4H-SiC [P63mc], N on C's site next to a vacancy of C, on the hexagonal site of C and the quasi-cubic site of C, net spin 0 μB at charge +3 and 1 μB at charge +2, in a metastable form at charge +2
functional: DFT-HSE06
remark: the pair isn't bound at some charges; from an extrapolated curve; such barriers missed their lab check, and real ones can be far lower
ΔE_b for electron capture, q = +3 (classical, from potential energy curves along the configuration coordinate): 1.26 eV

baddeleyite (zirconium dioxide), Pt at the Zr position, total magnetic moment 0 μB for q = 0 and 1 μB for q = -1
functional: DFT-r2SCAN
remark: one charge is never the lowest (negative U); the host also self-traps holes; such barriers missed their lab check, and real ones can be far lower
classical hole trapping barrier from configuration-coordinate potential energy curves, defect charge -1 before capture: 0.42 eV
ΔE_b for h⁺ capture (Marcus), initial charge state -1: 0.43 eV

zincblende gallium(III) phosphide, Re at the Ga position, total magnetic moment 0 μB for q = 0 and 1 μB for q = -1
functional: DD-r2SCAN
remark: from an extrapolated curve; such barriers missed their lab check, and real ones can be far lower
ΔE_b for electron capture, q = 0 (classical, from potential energy curves along the configuration coordinate): 0.24 eV

m-hafnia, Si–C defect pair (Si(Hf)–C(O)), O site with 4 Hf ligands, mean bond length 2.20 Å, net spin moment 0 μB when the charge is 0 and 1 μB when it is -1
functional: DFT-HSE06
remark: it has rearranged away from the named sites; one charge is never the lowest (negative U); a lower electronic state was found; one vibration describes it poorly; from an extrapolated curve; such barriers missed their lab check, and real ones can be far lower
ΔE_b for electron capture, q = 0 (classical, from potential energy curves along the configuration coordinate): 0.04 eV
Marcus barrier for electron capture in charge state 0: 0.00 eV

wurtzite zinc(II) oxide, Te at the O position, total magnetic moment 0 μB for q = +6 and 1 μB for q = +5
functional: DFT-HSE06
remark: the same atoms are lower as another defect; it has rearranged away from the named sites; one charge is never the lowest (negative U); an unsure charge correction; one vibration describes it poorly; such barriers missed their lab check, and real ones can be far lower
classical hole trapping barrier from configuration-coordinate potential energy curves, defect charge +5 before capture: 0.41 eV

monoclinic IGZO [P2/m], vacancy–Al defect pair (V(Zn)–Al(Ga)), ordered cation arrangement, net magnetization 1 μB (q = -1), 0 μB (q = -2)
functional: DD-r2SCAN
remark: one charge is never the lowest (negative U); the carrier changes its orbital on the way; such barriers missed their lab check, and real ones can be far lower
ΔE_b for electron capture, q = -1 (classical, from potential energy curves along the configuration coordinate): 0.10 eV
Marcus barrier for electron capture in charge state -1: 0.18 eV
ΔE_b for h⁺ capture (Marcus), initial charge state -2: 0.05 eV

tetragonal SrTiO3 [I4/mcm], Ru on Ti's site, net spin 2 μB at charge 0 and 1 μB at charge -1
functional: DFT-HSE06
remark: the carrier changes its orbital on the way; depends on the cell's size; may include a distortion of the host itself; from an extrapolated curve; such barriers missed their lab check, and real ones can be far lower
ΔE_b for electron capture, q = 0 (classical, from potential energy curves along the configuration coordinate): 0.01 eV
classical hole trapping barrier from configuration-coordinate potential energy curves, defect charge -1 before capture: 0.75 eV

diamond cubic Si [Fd-3m], Au on Si's site next to Se on Si's site, net spin 1 μB at charge 0 and 0 μB at charge -1
functional: DFT-HSE06
remark: from an extrapolated curve; such barriers missed their lab check, and real ones can be far lower
ΔE_b for electron capture, q = 0 (classical, from potential energy curves along the configuration coordinate): 0.00 eV
classical hole trapping barrier from configuration-coordinate potential energy curves, defect charge -1 before capture: 1.10 eV

corundum (aluminum oxide), Mn at the Al position, total magnetic moment 3 μB for q = +1 and 4 μB for q = 0
functional: DFT-r2SCAN
remark: a lower electronic state was found; from an extrapolated curve; such barriers missed their lab check, and real ones can be far lower
ΔE_b for electron capture, q = +1 (classical, from potential energy curves along the configuration coordinate): 1.80 eV

alpha-quartz SiO2 [P3221], Zr on Si's site next to a vacancy of Si, net spin 1 μB at charge -1 and 0 μB at charge -2
functional: DFT-r2SCAN
remark: the same atoms are lower as another defect; it has rearranged away from the named sites; from an extrapolated curve; such barriers missed their lab check, and real ones can be far lower
classical hole trapping barrier from configuration-coordinate potential energy curves, defect charge -2 before capture: 1.93 eV

rutile SnO2 [P42/mnm], Fe on Sn's site, net spin 4 μB at charge 0 and 5 μB at charge -1
functional: DFT-HSE06
remark: from an extrapolated curve; such barriers missed their lab check, and real ones can be far lower
classical hole trapping barrier from configuration-coordinate potential energy curves, defect charge -1 before capture: 0.00 eV

zincblende gallium(III) arsenide, Mo at the Ga position, total magnetic moment 2 μB for q = +1 and 1 μB for q = 0
functional: DFT-r2SCAN
remark: the spin is unsure; such barriers missed their lab check, and real ones can be far lower
ΔE_b for electron capture, q = +1 (classical, from potential energy curves along the configuration coordinate): 0.15 eV
Marcus barrier for electron capture in charge state +1: 0.15 eV
classical hole trapping barrier from configuration-coordinate potential energy curves, defect charge 0 before capture: 1.63 eV
ΔE_b for h⁺ capture (Marcus), initial charge state 0: 1.44 eV